crystal, system, theory, remark, BE(Zr 3d5/2) relative to E_vac of the surface prior to adsorption (single-line experimental calibration) [eV]
hydroxyl-covered monoclinic ZrO2(-111) with a bridging OH density of 4.5 × 10¹⁴ cm⁻², "surface Zr atom (bonded to 6 O, and to Cl of the adsorbate; 1.6 Å below the adsorbate-free surface's top heavy atom; one of 2 alike) beside the adsorbed product of the step O-H* + TiCl4 → O-TiCl3* + HCl, adsorbate coverage of 0.75 per nm²", PBEsol ΔSCF on r2SCAN+rVV10 geometries, "its lab check passed, but had no case like this; its calibration, in a metal, may not carry over; the product may have lower forms; less sure for a transition metal in a compound", 185.83